Nb3MoAl2C2 [P3m1] by r2SCAN meta-GGA => volume 14.2 Å3/atom